Simulation summary

Compound	Space group	Case	Theory	Remark	Result
tetragonal Pt3Mg5	I4/mcm	(101) facet, 7.0 Å film	HSE06	doubtful	density of states within about 0.2 eV of the Fermi level 0.317 states/eV per atom
tetragonal ordered Hf0.25Zr0.25Ti0.5N	P4mm	niobium dopant on a titanium site (site 2 of 2), 1 in 8	AM05	-	density of states within about 0.4 eV of the Fermi level 0.392 states/eV per atom
monoclinic Pt2TaZr3Ge4	Cm	-	r2SCAN	-	density of states within about 0.4 eV of the Fermi level 0.466 states/eV per atom; shear modulus (Hill average) 53.67 GPa; Young's modulus (Hill average) 145.2 GPa; Poisson's ratio (Hill average) 0.353; longitudinal speed of sound in a polycrystal 4.699 km/s; transverse speed of sound in a polycrystal 2.240 km/s
double perovskite TiNiLa2O6	-	(010) facet, 5.5 Å film	MACE-MPA-0+D3(BJ) (machine-learned potential)	-	surface energy 1.3 J/m2
tetragonal Al2MgO4	I41/amd	arsenic dopant on a magnesium site, 1 in 4	PBEsol	-	net spin moment of the cell 0.999 μB; largest spin moment on one atom 0.385 μB
hexagonal Cu2CaSi	P63/mmc	(10-10) facet, 3.5 Å film	PBEsol	-	surface energy 1.5 J/m2
trigonal ordered In0.25Ga0.75P0.5As0.5	P3m1	neutral gallium antisite on the indium site, 32-atom cell, from the pure elements	HSE06	doubtful: it includes the strain energy of another functional's geometry	defect formation energy -0.4 eV
tetragonal Pd2NpGe2	I4/mmm	(100) facet, 8.2 Å film	PBEsol	-	work function 4.1 eV
Ni2MgSi2	-	(100) slab, about 11 Å thick (on the ordered crystal's own axes)	PBEsol	-	lattice constant a 3.818 Å; lattice constant b 9.457 Å; mean distance to the nearest neighbour 2.354 Å; height between the outermost atoms 9.937 Å
tetragonal ordered Mg0.5Zn0.5SnAs2	I-4	bismuth dopant on a magnesium site, 1 in 5	r2SCAN	-	lattice constant a 6.018 Å; lattice constant c 11.99 Å; mean distance from the doped site to its 4 nearest neighbours 2.855 Å; change in volume per atom 2.553 %
rhombohedral ScNa2O6I	R-3	(11-20) facet, 8.2 Å film	HSE06	-	surface energy 1.5 J/m2
TaNb2Co9	R-3m	(0001) surface, 6.2 Å film	SOGGA	-	work function 4.8 eV
tetragonal PdCaBN	P4/nmm	(100) facet, 13.1 Å film	PBEsol	-	surface energy 1.4 J/m2
tetragonal ZrS	P4/nmm	lead dopant on a zirconium site, 1 in 16	r²SCAN+SOC	-	density of states within about 0.4 eV of the Fermi level 0.538 states/eV per atom
CuGaOS	P21/c	(110) surface, 8.9 Å film	PBEsol	-	theoretical band gap 1.2 eV
CaIr2Al9	P6/mmm	Cu substituting for Ir, 16.7% Cu	PBEsol	-	density of states within about 0.4 eV of the Fermi level 0.271 states/eV per atom
rhombohedral InBi2ScO6	R3	-	r2SCAN	-	energy of formation -2.0 eV/atom
tetragonal AlCsTe2	I4/mcm	-	HSE06	-	volume 38 Å³/atom
cubic Ag3NaS2	Fd-3m	neutral silver vacancy, 24-atom cell, from the pure elements	rev-vdW-DF2	doubtful: it includes the strain energy of another functional's geometry	defect formation energy 0.7 eV
orthorhombic NiFe4Mn	Amm2	(010) facet, 4.2 Å film	HSE06	doubtful: it includes the strain energy of another functional's geometry	surface energy 1.7 J/m2
monoclinic CrMo2Nb3C5N	Cm	-	PET-OMat-S (machine-learned potential)	not the ground state	energy of formation -0.1 eV/atom
orthorhombic K2BC3N3	Fdd2	germanium dopant on a nitrogen site (5-fold site), 1 in 12	r²SCAN+D3(BJ)-ATM	-	theoretical gap between filled and empty levels 0.758 eV
MoV4	-	(0001) slab, about 9 Å thick ({111} on the underlying cubic axes), with Nb for the outermost V	HSE06	-	density of states within about 0.2 eV of the Fermi level 1.085 states/eV per atom
monoclinic ordered Ba1.5Ca0.5PdO3	C2	-	PBEsol	-	energy of mixing from Ba2PdO3 and Ca2PdO3 in the Immm structure 21.34 meV/atom
Ni6V6O19Cl2	P1	close pair	r²SCAN+rVV10	-	net spin moment of the cell 14 μB; largest spin moment on one atom 1.675 μB
L12 Ni3Cr	-	-	WC	-	density of states within about 0.4 eV of the Fermi level 1.264 states/eV per atom; spin polarisation near the Fermi level 63.38 %; largest spin moment on one atom 2.058 μB
orthorhombic Al2Pd	Pnma	cadmium dopant on an aluminum site (10-fold site), 1 in 16	HSE06	-	density of states within about 0.4 eV of the Fermi level 0.136 states/eV per atom
tetragonal Fe2La3N3P2	I4/mmm	(100) facet, 3.8 Å film	PBEsol	-	surface energy 1.5 J/m2
tetragonal AuBa2Te2F2	P-4m2	neutral fluorine vacancy (site 1 of 2), 28-atom cell, from the pure elements	HSE06	doubtful: it includes the strain energy of another functional's geometry	defect formation energy 4.2 eV
hexagonal Sn3RhRu2U3	P-6	-	r2SCAN	doubtful	energy of formation -0.5 eV/atom
Ti2Fe	I4/mmm	-	MACE-MPA-0 (machine-learned potential)	-	energy of formation -0.2 eV/atom
orthorhombic CoMoNbTi	Imm2	(100) facet, 9.6 Å film	MACE-MPA-0 (machine-learned potential)	-	surface energy 2.4 J/m2